r²SCAN molecular dynamics run on reconstructed m-HfO2(001) (initially bare) with 0.9 per nm² of O→2 Cl substitutions, recoil ejection of Cl from the surface, outermost Cl coordinated to 1 Hf of the surface, one run after a 6.837 eV kick straight out along the normal, lateral cell area 1.06 nm², 0 K (remark: the fragment may still share charge with the slab where its flight was stopped) finished: kinetic energy of the Cl along the normal (at 8.82 fs) = 6.09 eV, kinetic energy of the Cl along the normal (at 18.62 fs) = 4.84 eV, kinetic energy of the Cl along the normal (at 27.73 fs) = 3.90 eV, kinetic energy of the Cl along the normal (at 39.95 fs) = 3.01 eV, kinetic energy of the Cl along the normal (at 53.72 fs) = 2.35 eV, kinetic energy of the Cl along the normal (at 69.08 fs) = 1.88 eV
HSE06 on r²SCAN geometries run on amorphous Ga2O3, H atom (of a hydroxyl; nearest O at 0.978 and 1.86 Å; its O has Ga at 1.92 Å (which has 3 O), Ga at 1.96 Å (5 O)) at interstitial H (charge -1; as a hydroxyl; nearest metals Ga at 2.5 Å, Ga at 2.5 Å, Ga at 2.8 Å, Ga at 2.9 Å and Ga at 3.1 Å) (remark: such values missed their lab check, which had only other elements; a learned potential made the glass; metals trap two of the electrons) finished: quadrupole coupling C_Q of ²H = 0.252 MHz, field-gradient asymmetry η = 0.04
HISS run on diamond cubic Si in Fd-3m, Ga on Si's site next to S on Si's site, net spin 0 μB at charge +1 and 1 μB at charge 0 (remark: such values missed their lab check) finished: relaxation energy (charge +1, from the geometry of charge 0) = 0.04 eV, Huang Rhys factor (charge +1, from the geometry of charge 0) = 2.0, effective phonon energy (charge +1, along the +1/0 configuration coordinate) = 22 meV, relaxation energy (charge 0, from the geometry of charge +1) = 0.04 eV, Huang Rhys factor (charge 0, from the geometry of charge +1) = 1.8, effective phonon energy (charge 0, along the +1/0 configuration coordinate) = 21 meV
r²SCAN+rVV10 run on hydroxylated (101) face of α-cristobalite SiO2 with 4.9 OH nm⁻² present as single silanols, band of the C-H stretch of CH3 bonded to N (2 modes per cell) at the reacting site after the step O-HfCl3* + Me2NNH2 → O-HfCl2(NHNMe2)* + HCl (earlier: HfCl4 binds at O-H and loses Cl as HCl), lateral cell size 1.6 nm² (remark: not checked against measurements; the product may have lower forms) finished: infrared intensity (per cell, field normal to the surface) = 2.7 km/mol
r²SCAN+rVV10//rev-vdW-DF2 run on AlH(CH3)2 on the Al-terminated (110) surface of Al3Ti precovered with 15.0 F/nm², simulation cell of 1.4 nm² in the surface plane (remark: the same calculation in rev-vdW-DF2 missed its lab check on clean surfaces; the surface itself rearranges; an adsorbed state may be short-lived; the layer has a lower arrangement that the search missed; may include a further rebuilding of the surface; it binds differently on the clean surface) finished: change in adsorption energy from the clean surface (positive if weaker) = 0.56 eV
r2SCAN meta-GGA run on ordered Sc0.125Al0.875N in #8, platinum interstitial (Pt_i), chemically ordered alloy (remark: the spin is unsure; a lower state may be missing) finished: unpaired electrons (charge +4) = 0.0, unpaired electrons (charge +2) = 0.0, unpaired electrons (charge +1) = 1, unpaired electrons (charge 0) = 0.0, unpaired electrons (charge -2) = 0.0
r2SCAN meta-GGA run on Cl-doped amorphous Ga-Zn-O (one Cl_O, Ga:Zn = 2:1) (remark: a learned potential made the glass; not checked against measurements) finished: standard deviation over sites of the Fermi level, counted upwards from the conduction band minimum, at which the ion takes two electrons and parts into a neutral O vacancy and a distant ion (charge +1) = 0.37 eV
r2SCAN meta-GGA run on 4H-carborundum, ruthenium atom occupying a silicon lattice site (Ru_Si), Si(h) site, total magnetization 1 μ_B (q = +1) and 0 μ_B (q = 0) (remark: such energies were too low in their lab check) finished: vertical emission energy if radiative (electron capture at charge +1) = 1.92 eV, vertical photoionization energy (electron release from charge 0) = 2.37 eV, vertical emission energy if radiative (hole capture at charge 0) = 0.24 eV, vertical photoionization energy (hole release from charge +1) = 0.69 eV